PBEsol run on Pb1 S2 Sn1 (space group P4/mmm), Ga substituting for Pb, 1 in 8 (remark: doubtful) finished: substitution energy = 0.6 eV
PBE+D3(BJ) run on gamma-gallium(II) selenide, Ge substituting for Ga (site 2 of 2), 1 in 14 finished: substitution energy = 1.6 eV
PET-OMAD-S (machine-learned potential) run on Ge2 Ni1 Ru1 (space group Pmn21), Pt substituting for Ru, 1 in 8 finished: substitution energy = 0.0 eV
MACE-MPA-0 (machine-learned potential) run on InGa2AlO6 (space group R3), Pb substituting for In, 1 in 4 finished: substitution energy = 2.4 eV
r2SCAN run on C3 Ge1 Si4 (space group Amm2), P substituting for Ge, 1 in 4 finished: substitution energy = -1.7 eV
SevenNet-0 (machine-learned potential) run on Br1 I1 Mg1, Te substituting for I in a sheet, 1 in 12 finished: substitution energy = 1.4 eV
r2SCAN run on NiSi2 (space group Fm-3m), Co substituting for Ni, 1 in 16 (remark: doubtful) finished: substitution energy = -0.6 eV
PET-OMat-S (machine-learned potential) run on Ga1 In2 Sb3 (space group P3m1), Mg substituting for Ga, 1 in 4 finished: substitution energy = -0.1 eV